Computed values

[transition-state theory on r2SCAN+rVV10] amorphous Si3N4 with 4.3 NH2 and 4.3 NH per nm², reaction N-H* + Ru(EtCp)(dmpd) → N-Ru(EtCp)* + Hdmpd (Ru(EtCp)(dmpd) = (2,4-dimethylpentadienyl)(ethylcyclopentadienyl)ruthenium) at a full inhibitor layer of butanal (bound by butanal → C4H8O*; 0.9 per nm²), 1.16 nm² cell, gas at 10 Pa (remark: not checked against measurements; crowded by its periodic images; from a constrained structure, not a true saddle; its edge-sharing tetrahedra may be unusually reactive; one patch of a glass that a learned potential made; the slab has a lower form; with estimated vibrations): log10 of net reaction events per site per second at 150 °C, disregarding competing reactions = -7.6, log10 of net reaction events per site per second at 250 °C, disregarding competing reactions = -6.3, log10 of net reaction events per site per second at 350 °C, disregarding competing reactions = -5.4
[PBE0-D3(BJ)//ωB97X-D3(BJ)] gaseous Ge(OEt)3, name: triethoxogermanium (remark: not checked against measurements): IP_vert = 7.97 eV, adiabatic ionisation energy = 6.76 eV, VEA = 1.47 eV, adiabatic electron affinity EA_ad = 2.50 eV, vertical photodetachment energy of the anion = 3.25 eV